Computed values

tetragonal La2Cu2Ag (No. 127) was studied in MACE-MPA-0 (machine-learned potential), where its energy of formation equals -0.22 eV/atom.